First-principles data

When a neutral Ba vacancy (VBa) in rhombohedral BaPb2I6 (space group R-3m) (calculated in a cell of 36 atoms) is calculated with rVV10, the cell spin magnetic moment is 1.96 Bohr magnetons and the largest local spin magnetic moment μ_spin is 0.236 Bohr magnetons. When N substituting for O (site 3 of 3) in CuTiO3 (space group P-1) (1 in 18) is calculated with r²SCAN, the cell spin magnetic moment is 1 Bohr magnetons and the largest local spin magnetic moment μ_spin is 0.660 Bohr magnetons. When a neutral Sb vacancy (VSb) (next to 4 Al) in orthorhombic ordered Ga0.2Al0.8P0.4Sb0.6 (space group Imm2) (calculated in a cell of 30 atoms) is calculated with LDA (remark: doubtful), the cell spin magnetic moment is 0.112 Bohr magnetons and the largest local spin magnetic moment μ_spin is 0.014 Bohr magnetons. We ran HSE06 on substitutional F on the S site (FS) (site 2 of 6) in rhombohedral Hg2Zn5S6Te (space group R3m) (site fraction 1/18) (remark: doubtful) and found that its cell spin magnetic moment is 0.500 Bohr magnetons and its largest local spin magnetic moment μ_spin is 0.036 Bohr magnetons.